Within r2SCAN, Li1 N3 Zn4 (space group P3m1) is found to have a ρ of 5.62 g/cc, an E_hull (compound itself excluded from the hull) of 38 meV per atom and a cohesion energy of 2.86 eV/atom. Within r2SCAN, La2 Nb3 O12 Y1 (space group C2/c) is found to have a ρ of 5.76 g/cc, an E_hull (compound itself excluded from the hull) of 10 meV per atom and a cohesion energy of 7.06 eV/atom.